Computed values

formula & symmetry & method & result \\
\hline
tetragonal Ti$_{5}$Ta$_{2}$Co$_{2}$Zn & P4/mbm & DFT (r2SCAN) & D(E$_{F}$) with spin-orbit interaction 0.71 per eV per atom; E$_{coh}$ (SOC) 5.02 eV/atom \\
cubic LiPdCd$_{2}$ & Fm$\bar{3}$m & DFT (r2SCAN) & average Bader volume of Li 3.6 Å3; average Bader volume of Pd 21.8 Å3; average Bader volume of Cd 21.4 Å3 \\
cubic HfZrFeCu & F$\bar{4}$3m & DFT (r2SCAN) & C$_{11}$ 193 GPa; C$_{12}$ 103 GPa; C$_{44}$ 48.5 GPa \\
orthorhombic V$_{6}$Mo$_{5}$Al & Immm & DFT (r2SCAN) & bulk modulus B$_{0}$ 221 GPa \\